Calculated properties

A (11-20)-oriented surface of Bi₂La₃Te (#164) (4.6-Å-thick slab) was studied in DFT-LDA (remark: doubtful: it includes the strain energy of another functional's geometry), where its surface energy equals 0.9 J/m².